DFT results

Formula	Space group	System	Functional	Remark	Result
IrRh2In4	-	(10-11) film, about 8 Å thick (on the ordered crystal's own axes), with Pb for the outermost In	DFT-LDA	-	workfunction 4.49 eV
Li₄Mg₂SiGe	#35	neutral F interstitial (Fᵢ), 32-atom cell, chemical potentials of the pure elements	r²SCAN+D3(BJ)-ATM	-	defect formation enthalpy ΔH_f -3.78 eV
HfTiTe4	P-3m1	neutral Hf vacancy, 36-atom cell	r²SCAN+D3(BJ)	-	avg. 1NN radial relaxation around the defect (+ outward, − inward) -0.073 Å; displacement d_max of the most displaced host atom 0.102 Å
Ir₁₃AuRh₂	#5	dopants far apart	r²SCAN+SOC	-	D(E) averaged from about 0.4 eV below to about 0.4 eV above E_F 0.961 states/eV per atom
Hg₃Te₂Se	#6	-	PET-OMat-S+D3(BJ) (machine-learned potential)	-	ΔH_mix relative to HgSe (R3m) and HgTe (R3m) 4.627 meV/atom
Ba₅Bi₃O	#69	-	r²SCAN+D3(BJ)	-	D(E) averaged from about 0.4 eV below to about 0.4 eV above E_F 0.249 states/eV per atom
MgAu5As	P4/mmm	Ni substituting for Au (10-fold site), 1 in 20	r²SCAN+rVV10	doubtful: it includes the strain energy of another functional's geometry	substitution energy 0.06 eV
K₂NaInAs₂	#15	neutral K on the In site (K_In), 24-atom cell, chemical potentials of the pure elements	MS1	doubtful: it includes the strain energy of another functional's geometry	defect formation enthalpy ΔH_f 2.36 eV
PuTe₂	#129	-	GGA-PBEsol	-	cell volume per atom 27.7 Å^3/atom
Mo₃VS₃Te₅	#1	W on the Mo site (W_Mo) (site 1 of 3), substituted fraction x = 1/6	r²SCAN+rVV10	-	D(E) averaged from about 0.4 eV below to about 0.4 eV above E_F 0.311 states/eV per atom
IrRhPd	#164	-	HSE	-	calculated band-gap energy 0.00 eV
HgZn₇SeTe₇	#6	neutral vacancy on the Zn sublattice (V_Zn) (site 2 of 7), 32-atom cell, chemical potentials of the pure elements	HSE	doubtful: it includes the strain energy of another functional's geometry	defect formation enthalpy ΔH_f 3.14 eV